Simulation summary

DFT-PBEsol predicts that rhombohedral RhMo (R-3m, #166) (+2% (0001) biaxial strain) has a strain normal to the (0001) plane of -1.059 %.

EAM (force field) gives rhombohedral AlCu<sub>2</sub>Pt (R-3m, #166) an elastic constant C11 of 195.0 GPa, an elastic constant C12 of 105.6 GPa, an elastic constant C13 of 78.18 GPa, an elastic constant C33 of 230.5 GPa and an elastic constant C44 of 19.91 GPa.